Simulation summary

When a slab model of the orthorhombic Pca21 HfO₂ (011) surface (free-standing, 8 cation layers) (polar axis along c, 1 NH₃ adsorbed on each surface per 37 Å² cell) is calculated with LDA on r2SCAN+rVV10 geometries (remark: not checked against measurements; includes the effect of the field from its faces' net charge; the bare film is only metastable; it may have no barrier to the lower form; only metastable), the energy change from the bare film (per NH3 taken up, negative if favorable) is -1.632 eV.
When an Re_6 cluster adsorbed on the α-cristobalite SiO₂(101) surface at a coverage of 4.9 single silanols/nm² (prior to any reaction with the substrate) is calculated with r2SCAN+rVV10 (remark: this method missed its lab check; may include a change of the surface itself; rests on an intact structure that is metastable against reacting with the surface), the energy of the heaped or upright form less the flat-lying form is -4.41 eV.
When F on O's site next to Zr on Al's site in α-Al2O3 in R-3c (charge +1, spin 1/2, about C1 symmetry, nucleus: Al with 5 O at 1.76 to 2.00 Å, 2.9 Å from the atom with the most spin) is calculated with HSE (remark: the isotropic part lacks core polarization), the principal ²⁷Al hyperfine value (smallest in size) is 7.63 MHz, the principal ²⁷Al hyperfine value (middle in size) is 8.39 MHz and the principal ²⁷Al hyperfine value (largest in size) is 19.7 MHz.